Formula & Symmetry & Functional & Remark & Result \\
\hline
Mg₃TeSeS & Cc, #9 & r2SCAN+rVV10 & - & average volume per atom 26.9 Å^3/atom \\
Ta₂OsS₂ & I4/mmm, #139 & r2SCAN+rVV10 & - & calculated bandgap 0.00 eV \\
Mn₄KAsS₃ & P4/mmm, #123 & r2SCAN & - & average volume per atom 25.0 Å^3/atom \\
RaPd2 & Fd-3m & r2SCAN & - & average volume per atom 22.6 Å^3/atom \\
InMnLa₂O₆ & P2₁/c, #14 & r2SCAN+U+rVV10 & the magnetic order is undecided & highest magnetic moment on any atom 3.36 μ_B; saturation magnetic polarisation Js 0.35 T; E(lowest non-FM order) − E(FM) 0.0 meV per magnetic atom \\
LiNbF6 & C2/m & r2SCAN & - & magnetic moment per atom 0.00 μ_B/atom \\
AlCoPr₂O₆ & R3̄, #148 & r2SCAN, quasi-harmonic to first order & - & mean linear thermal expansion coefficient at 300 K from r2SCAN 7.6 ppm/K; r2SCAN average linear TEC in the range 300–1000 K 9.1 ppm/K; r2SCAN Grüneisen parameter γ at 300 K 1.58; constant-volume thermal pressure coefficient at 300 K from the r2SCAN functional 4.57 MPa/K \\
ZnB2O4 & P21/c & r2SCAN & - & magnetic moment per atom 0.00 μ_B/atom \\
Sn₂ZnCuEu₂ & P3m1, #156 & r2SCAN & - & magnetic moment per atom 0.00 μ_B/atom \\
HgSiF6 & R-3 & r2SCAN+rVV10 & - & ρ_calc 5.93 g/cc; decomposition energy ΔEd (compound minus competing phases) -33 meV atom⁻¹; cohesive energy (E_coh) 4.14 eV atom⁻¹ \\
HfK₂S₃ & Cmc2₁, #36 & r2SCAN+rVV10 & - & calculated bandgap 2.32 eV \\
CsSbI₆ & C2/c, #15 & HSE06 & - & calculated Eg^dir 0.95 eV \\
PtCo₈ & I4/mmm, #139 & r2SCAN & - & ρ_calc 10.74 g/cc; decomposition energy ΔEd (compound minus competing phases) 35 meV atom⁻¹; cohesive energy (E_coh) 4.85 eV atom⁻¹; density of states at the Fermi energy 0.71 per eV per atom \\
BiAs2Te3I3 & R3 & r2SCAN+rVV10 & - & average volume per atom 34.4 Å^3/atom \\
La₂BaSe₄ & I4̄2d, #122 & r2SCAN+rVV10 & - & magnetic moment per atom 0.00 μ_B/atom \\
Cs2Si2S5 & P-43m & PBE & - & average volume per atom 35.9 Å^3/atom \\